| Compound | Symmetry | System | Method | Remark | Energy of substitution [eV] |
|---|---|---|---|---|---|
| Cd2Zn2SSe3 | No. 38 | Bi at the Se position (Bi_Se) (site 2 of 2), site fraction 1/12 | r2SCAN meta-GGA | - | 2.88 |
| YB6 | No. 221 | Bi at the Y position (Bi_Y), site fraction 1/8 | HSE06 hybrid DFT | - | 6.67 |
| ZrSe3 | No. 11 | Cu at the Zr position (Cu_Zr), site fraction 1/8 | rVV10 | - | 5.11 |
| ordered LaAs0.5Sb0.5 | No. 166 | Se at the As position (Se_As), site fraction 1/7 | r2SCAN meta-GGA | - | -1.26 |
| Hf6GeAs2 | P31m | Ti substituting for Hf (12-fold site), 1 in 18 | r2SCAN+D3(BJ) | - | -0.27 |
| TiMn2 | No. 227 | Mg at the Mn position (Mg_Mn), site fraction 1/16 | r2SCAN meta-GGA | doubtful | 1.26 |
| Ba2Ag2AsSb | No. 187 | Ge at the As position (Ge_As), site fraction 1/4 | AM05 | doubtful: it includes the strain energy of another functional's geometry | 1.12 |
| InSn | P-6m2 | Cd substituting for In, 1 in 18 | PET-OMAD-S (machine-learned potential) | - | 0.11 |
| Ba2TiSnO6 | No. 25 | S at the O position (S_O) (site 1 of 5), site fraction 1/24 | MS-PBEl | doubtful: it includes the strain energy of another functional's geometry | 3.63 |
| AuCu4Sn | No. 216 | Si at the Sn position (Si_Sn), site fraction 1/4 | GGA-PBEsol | - | 0.58 |
| Mn5Si3-type Y5Si3 | - | Ta at the Y position (Ta_Y) (15-fold site), site fraction 1/20 | mBEEF | doubtful: it includes the strain energy of another functional's geometry | 2.50 |
| GeAs2Te4 | No. 166 | Rh at the Te position (Rh_Te) (3-fold site), site fraction 1/16 | rVV10 | doubtful | 0.01 |
| ordered Ge0.4Si0.6 | No. 80 | Ga at the Si position (Ga_Si) (next to 1 Ge and 3 Si), site fraction 1/24 | HSE06 hybrid DFT | doubtful | 0.78 |
| BaAg2SiSTe3 | No. 8 | B at the Si position (B_Si), site fraction 1/4 | HSE06 hybrid DFT | - | 1.66 |
| ScInGaN3 | No. 9 | Cd at the Sc position (Cd_Sc), site fraction 1/6 | BLYP | doubtful: it includes the strain energy of another functional's geometry | 5.94 |
| GeBi4Te7 | No. 164 | Ni at the Bi position (Ni_Bi) (site 2 of 2), site fraction 1/12 | r2SCAN meta-GGA | doubtful: it includes the strain energy of another functional's geometry | 1.44 |
| Zr5SnGe2 | No. 69 | Zn at the Sn position (Zn_Sn), site fraction 1/4 | PET-MAD-S 1.6 (machine-learned potential) | - | 1.71 |
| ScZrTi2P2 | No. 107 | B at the P position (B_P) (next to 4 Sc, 4 Ti and 1 Zr), site fraction 1/10 | MACE-MPA-0 (machine-learned potential) | - | 2.70 |
| Ga2AlN3 | No. 6 | Hg at the Al position (Hg_Al) (site 2 of 2), site fraction 1/8 | SG4 | doubtful: it includes the strain energy of another functional's geometry | 6.64 |
| TaMnPt2 | No. 123 | Hf at the Ta position (Hf_Ta), site fraction 1/8 | r2SCAN meta-GGA | - | -1.11 |
| MgScZnIn | No. 216 | Au at the Mg position (Au_Mg), site fraction 1/8 | MS0 | doubtful: it includes the strain energy of another functional's geometry | -0.20 |
| Mg2PdGa8 | No. 65 | Pb at the Ga position (Pb_Ga) (site 1 of 3), site fraction 1/24 | optB88-vdW | doubtful: it includes the strain energy of another functional's geometry | 0.37 |
| Zr3PtPd2Al3 | No. 157 | Ni at the Pd position (Ni_Pd), site fraction 1/6 | r2SCAN meta-GGA | - | 0.40 |
| Pd2Si | No. 157 | Co at the Si position (Co_Si) (site 2 of 2), site fraction 1/9 | MACE-MPA-0 (machine-learned potential) | - | 2.40 |
| Lu2Si2O7 | C2/m | Se substituting for Si, 1 in 6 | HSE06 hybrid DFT | - | 8.13 |
| Cr3Mn3Te8 | No. 166 | P at the Te position (P_Te) (next to 3 Cr and 1 Mn), site fraction 1/16 | PET-OMat-S (machine-learned potential) | - | 0.58 |
| Sc5InAl2 | No. 140 | Lu at the Sc position (Lu_Sc) (6-fold site), site fraction 1/20 | rev-vdW-DF2 | doubtful: it includes the strain energy of another functional's geometry | 0.22 |
| In3AlAs3Sb | No. 25 | P at the Sb position (P_Sb), site fraction 1/4 | HSE06 hybrid DFT | - | -0.46 |
| BaMgPt2In | No. 119 | Ge at the In position (Ge_In), site fraction 1/5 | r2SCAN meta-GGA | - | 0.11 |
| GeSb2Se2Te2 | No. 8 | S at the Te position (S_Te) (next to 3 Ge and 3 Sb), site fraction 1/12 | MACE-MPA-0 (machine-learned potential) | doubtful: it includes the strain energy of another functional's geometry | 0.00 |
| ZrTiSe3Te | No. 6 | As at the Te position (As_Te) (next to 2 Ti and 1 Zr), site fraction 1/4 | rVV10 | - | 0.85 |
| Zr4GaC2 | Cmcm | Hf substituting for Zr (4-fold site), 1 in 24 | MS-PBEl | doubtful: it includes the strain energy of another functional's geometry | 0.17 |